First-principles data

| Compound | Space group | System | Method | Result |
|---|---|---|---|---|
| Zr2AuZn | Cmmm | - | PET-OMat-S (machine-learned potential) | lowest zone-centre optic mode frequency (negative when imaginary) 44.52 1/cm |
| LiLuPdSn | F-43m | on the lattice of LiLuNiSn | PBEsol | lowest zone-centre optic mode frequency (negative when imaginary) 160.8 1/cm |
| Cd4SnS5 | I4/mmm | - | PET-OMAD-S (machine-learned potential) | lowest zone-centre optic mode frequency (negative when imaginary) 37.53 1/cm |
| Sn2PbSiO8 | Cmmm | - | PET-OMAD-S (machine-learned potential) | lowest zone-centre optic mode frequency (negative when imaginary) 45.46 1/cm |
| Cu2CdPbSTe3 | Cm | on the lattice of Cu2CdGeSTe3 | r²SCAN | lowest zone-centre optic mode frequency (negative when imaginary) 30.77 1/cm |
| TlScF6 | R-3 | +1.2% uniaxial strain along [0001] | r²SCAN | lowest zone-centre optic mode frequency (negative when imaginary) 104.4 1/cm; average ε∞ 2.456; polarization-averaged long-wavelength refractive index 1.567; optical anisotropy Δn (ne − no) 0.037 |
| Rh2In3 | P-3m1 | - | HSE06 | lowest zone-centre optic mode frequency (negative when imaginary) 106.2 1/cm |
| Cs4BeAs2 | R-3m | in the unit cell of Cs4BeP2 | PBEsol | lowest zone-centre optic mode frequency (negative when imaginary) 30.52 1/cm; average ε∞ 5.440; polarization-averaged long-wavelength refractive index 2.332 |
| MoP2 | Cmc21 | -1.5% uniaxial strain along [100], other dimensions held | r²SCAN | lowest zone-centre optic mode frequency (negative when imaginary) 220.7 1/cm |
| Cd3Mg2SeTe4 | I-4m2 | P = 2 GPa | r²SCAN | lowest zone-centre optic mode frequency (negative when imaginary) 28.07 1/cm; average ε∞ 6.265; polarization-averaged long-wavelength refractive index 2.503 |
| ScTaO4 | Cmc21 | - | HSE06 | lowest zone-centre optic mode frequency (negative when imaginary) 39.79 1/cm |
| MgCuPd2 | P4/mmm | in the unit cell of MgPtPd2 | r²SCAN | lowest zone-centre optic mode frequency (negative when imaginary) 110.9 1/cm |